Within DFT-PBEsol, BeCd₄SSe₄ (space group Imm2) is found to have a wavenumber of the lowest-lying optical phonon at the Brillouin zone centre (negative if imaginary) of 31.98 cm⁻¹.

SrHfO3 (space group Cmcm) (on the lattice of SrPtO3) was studied in r²SCAN+D3(BJ)-ATM, where its wavenumber of the lowest-lying optical phonon at the Brillouin zone centre (negative if imaginary) equals 56.61 cm⁻¹, its average high-frequency dielectric constant equals 4.154 and its zero-frequency electronic refractive index (directional average) equals 2.038.

TiNiPd₂ (space group P4/mmm) (external pressure of 6 GPa) was studied in DFT-HSE06, where its wavenumber of the lowest-lying optical phonon at the Brillouin zone centre (negative if imaginary) equals 139.2 cm⁻¹.

VCr₃ (space group Immm) was studied in HSE12s, where its wavenumber of the lowest-lying optical phonon at the Brillouin zone centre (negative if imaginary) equals 227.8 cm⁻¹.

Within DFT-HSE06, MgHg₂Te₃ (space group Imm2) (external pressure of 4 GPa) is found to have a wavenumber of the lowest-lying optical phonon at the Brillouin zone centre (negative if imaginary) of 19.15 cm⁻¹.

GaBiO₄ (space group Cmmm) was studied in DFT-r2SCAN (remark: doubtful: two programs disagree under PBEsol), where its wavenumber of the lowest-lying optical phonon at the Brillouin zone centre (negative if imaginary) equals 96.30 cm⁻¹.

YScGa₂N₄ (space group P4mm) was studied in MACE-MPA-0 (machine-learned potential), where its wavenumber of the lowest-lying optical phonon at the Brillouin zone centre (negative if imaginary) equals -264.8 cm⁻¹.

ZrSn₂S₂Se₄ (space group P3m1) was studied in rVV10, where its wavenumber of the lowest-lying optical phonon at the Brillouin zone centre (negative if imaginary) equals 19.78 cm⁻¹.